Simulation summary

| crystal | space group | theory | magnetization M [Bohr magnetons per atom] |
|---|---|---|---|
| Fe₁₅Ge₈O₃₆ | No. 2 | r²SCAN+U | 0.00 |
| Sc4GaSbN | Cmcm | r²SCAN | 0.11 |